{"compound": "InBPAs", "space_group": "Pmm2, orthorhombic", "method": "LDA", "formation energy per atom [eV atom⁻¹]": 0.02}
{"compound": "SnFe2I6", "space_group": "C2/m, monoclinic", "method": "rVV10", "formation energy per atom [eV atom⁻¹]": -0.54}
{"compound": "ordered Cd0.5Zn0.25Hg0.25Te", "space_group": "Pm, monoclinic", "method": "PBEsol", "formation energy per atom [eV atom⁻¹]": -0.31}
{"compound": "PbLu2O4", "space_group": "Cmcm, orthorhombic", "method": "MACE-MPA-0 (machine-learned potential)", "formation energy per atom [eV atom⁻¹]": -3.00}